Simulation summary

GdRu2Al10(0 2 1) (space group No. 63) | DFT (r2SCAN) | surface energy γ: 1.57 J m-2
Zn5TeSe4(10-10) (space group No. 156) | r2SCAN+rVV10 | surface energy γ: 0.45 J m-2
Sr2GaTaO6 (strontium gallium tantalate) (space group No. 87), (1 2 1) face | DFT (r2SCAN) | surface energy γ: 1.31 J m-2
VNi2P3(0 1 1) (space group No. 62), spin polarization neglected | DFT (r2SCAN) | surface energy γ: 0.98 J m-2
Ti2MnBe(1 1 0) (space group No. 225), spin polarization neglected | DFT (r2SCAN) | surface energy γ: 2.53 J m-2
SrO3(0 1 0) (space group No. 41) | r2SCAN+rVV10 | surface energy γ: 0.69 J m-2
Sr9Pb3O2(01-11) (space group No. 164) | DFT (r2SCAN) (remark: perhaps lowered by a distortion) | surface energy γ: 0.62 J m-2
HfRuGa(30-32) (space group No. 189) | DFT (r2SCAN) | surface energy γ: 1.96 J m-2
AgMg2GaSe4(1 0 1) (space group No. 121) | DFT (r2SCAN) | surface energy γ: 0.52 J m-2
Zn3Zr2O7(1 0 0) (space group No. 36) | DFT (r2SCAN) | surface energy γ: 1.12 J m-2
PbZrO4(1 1 2) (space group No. 113) | r2SCAN+rVV10 | surface energy γ: 1.37 J m-2
NaLa5Mg4W4O24(1 1 -1) (space group No. 8) | DFT (r2SCAN) | surface energy γ: 1.07 J m-2
Sr2SnO4 (strontium orthostannate) (space group No. 64), (0 0 1) face | r2SCAN+rVV10 | surface energy γ: 1.23 J m-2
coesite (SiO2) (space group C2/c), (13-1) surface | r2SCAN+rVV10 | surface energy γ: 2.23 J m-2 [expt.: SiO2 (amorphous): mean surface energy 0.26 J/m² (296 K, total surface energy (enthalpy), heat of solution)]
Y5ZnTe4(1 1 0) (space group No. 87) | DFT (r2SCAN) | surface energy γ: 0.58 J m-2
Ti3Sn(1 1 1) (space group No. 221) | r2SCAN+rVV10 | surface energy γ: 1.66 J m-2
B2 YRh(2 1 1) | DFT (r2SCAN) | surface energy γ: 1.48 J m-2
PbMn2Cl6(21-31) (space group No. 162) | r2SCAN+U+rVV10 | surface energy γ: 0.37 J m-2
NaMgAl3(1 1 2) (space group No. 119) | DFT (r2SCAN) | surface energy γ: 0.64 J m-2
InSn2S4(0 0 1) (space group No. 12) | r2SCAN+rVV10 | surface energy γ: 0.21 J m-2
hcp thulium(10-12) (space group No. 194) | r2SCAN+rVV10 | surface energy γ: 1.37 J m-2
Sc2Cu5Ga3(0 1 1) (space group No. 36) | DFT (r2SCAN) | surface energy γ: 1.49 J m-2
Sr2IrO4 (space group I4/mmm), (211) surface | DFT (r2SCAN) | surface energy γ: 1.04 J m-2
beta-thorium orthosilicate(0 0 1) | DFT (r2SCAN) | surface energy γ: 0.90 J m-2